Calculations on TiCrIr6 (space group P-6m2) with hybrid DFT (HSE06) yield a bulk modulus of 358 GPa.
Calculations on Au3VSSe3 (space group R3m) with DFT (PBEsol) yield a bulk modulus of 38 GPa.
Calculations on Co2AgCu (space group I-4m2) with EAM (force field) yield a bulk modulus of 137 GPa.
Calculations on PbLaFeSnO6 (space group Pc) with hybrid DFT (HSE06) (remark: not the ground state) yield a bulk modulus of 170 GPa.
With PET-OMat-S (machine-learned potential), we obtain for KAlBiH (space group P3m1) a bulk modulus of 20 GPa.
With SevenNet-0 (machine-learned potential), we obtain for KLi2AcBi2 (space group P-3m1) a bulk modulus of 23 GPa.
Calculations on LaKF4 (space group P4/mmm) (lattice fixed to that of LaAgF4) with DFT (PBEsol) yield a bulk modulus of 83 GPa.
With PET-OMat-S (machine-learned potential), we obtain for Hf3VMoC5 (space group Cm) a bulk modulus of 253 GPa.
With DFT (PBEsol), we obtain for Ta5Os (space group P4/mmm) a bulk modulus of 243 GPa.
Calculations on Sr2AuSn (space group Amm2) with hybrid DFT (HSE06) yield a bulk modulus of 34 GPa.
Calculations on TiCo2Al5 (space group P2/m) with MACE-MPA-0 (machine-learned potential) yield a bulk modulus of 131 GPa.
With PET-OMat-S (machine-learned potential), we obtain for SrCaIr2Al6 (space group Amm2) a bulk modulus of 75 GPa.
With CHGNet 0.3.0 (machine-learned potential), we obtain for Ti3MoRu3Co (space group P4mm) a bulk modulus of 192 GPa.
With DFT (r2SCAN), we obtain for GaB2NSb2 (space group P3m1) a bulk modulus of 104 GPa.
With PET-OMat-S (machine-learned potential), we obtain for CrIr3 (space group Pm-3m) a bulk modulus of 311 GPa.
With r²SCAN+D3(BJ), we obtain for NbS2H (space group R3m) a bulk modulus of 60 GPa.
Calculations on HgGaSbTe (space group R3m) with SG4 yield a bulk modulus of 46 GPa.
Calculations on MgSc2Rh (space group P4/mmm) with DFT (r2SCAN) yield a bulk modulus of 71 GPa.
With hybrid DFT (HSE06), we obtain for SrPbCr2O8 (space group I-4m2) a bulk modulus of 61 GPa.
Calculations on Sc5YGaN7 (space group R3m) with PET-OMat-S (machine-learned potential) yield a bulk modulus of 185 GPa.
Calculations on Hf3TaC4 (space group Pm-3m) with DFT (LDA) yield a bulk modulus of 292 GPa.
Calculations on Sr4Ni3P (space group Pmm2) (on the lattice of Sr4Pt3P) with PET-OMat-S (machine-learned potential) yield a bulk modulus of 24 GPa.
With PET-OMat-S (machine-learned potential), we obtain for HfTiZr4Sn4 (space group P4/m) a bulk modulus of 106 GPa.
Calculations on PbSrSbBr (space group R3m) with rev-vdW-DF2 yield a bulk modulus of 23 GPa.
Calculations on Sc2LiGa2 (space group P4/mbm) with SevenNet-l3i5 (machine-learned potential) (remark: doubtful: it relaxed to a cell whose proportions differ from the given one's by over 8%) yield a bulk modulus of 63 GPa.
With MACE-MPA-0 (machine-learned potential), we obtain for FeIr7 (space group Fm-3m) (remark: not the ground state) a bulk modulus of 374 GPa.
Calculations on Al5N2Sb3 (space group Cm) with PET-MAD-S 1.6 (machine-learned potential) yield a bulk modulus of 58 GPa.
Calculations on CrSn2TaO8 (space group Immm) with DFT (PBEsol) yield a bulk modulus of 210 GPa.
With DFT (r2SCAN), we obtain for SrTa2O6 (space group P4/mmm) a bulk modulus of 218 GPa.
With DFT (PBEsol), we obtain for MgZn3S2Se2 (space group Pmm2) (lattice fixed to that of CdZn3S2Se2) a bulk modulus of 60 GPa.
Calculations on BaYNaTe3 (space group Cmcm) (on the lattice of BaYAgTe3) with DFT (PBEsol) yield a bulk modulus of 43 GPa.
Calculations on BaFe2Si (space group P63/mmc) with DFT (r2SCAN) (remark: doubtful) yield a bulk modulus of 62 GPa.